Task: estimate the r2SCAN result for AgYbGe (space group P6̄2m, #189).
Answer: heat of formation -0.57 eV atom⁻¹